Calculated properties

TiCoAl2 (R-3m) / r2SCAN+rVV10 (remark: doubtful: it includes the strain energy of another functional's geometry) / formation energy -0.1 eV/atom
Sc3Ti3Zn7 (R3m) / PBEsol / formation energy -0.2 eV/atom